DFT results

Be_i at the core of the mixed threading dislocation with b = 1/3⟨11-23⟩ in aluminium nitride in #186 (Burgers vector b = 1/3⟨11-23⟩, ξ ∥ [0001], glide plane (1-100), most stable core structure found, defect spacing of 10.0 Å along the dislocation line) was studied in r2SCAN meta-GGA (remark: this method missed its lab check in Si; the core shifts or is rebuilt, so it depends on the defects' spacing; may not be converged with the cell's size), where its E_b to the dislocation (E_b > 0 attractive), E_F − E_VBM = 0.9 eV equals 3.54 eV and its E_b to the dislocation (E_b > 0 attractive), E_F − E_VBM = 3.58 eV equals 6.61 eV.
V_As at the Ga core of the full 60° dislocation in gallium(III) arsenide in #216 (Burgers vector 1/2⟨110⟩, line along ⟨110⟩, glide plane (111), core structure: glide set, with a 5/7 ring and a single period, one defect per 16.0 Å of line) was studied in dielectric-dependent r²SCAN hybrid on r²SCAN geometries (remark: the same calculation in r2SCAN missed its lab check in Si; includes the potential of a charged line, which depends on the cell), where its binding energy to the dislocation (positive = attractive) for a mid-gap Fermi level, charge state -1 at the core and +1 in the bulk equals 2.04 eV.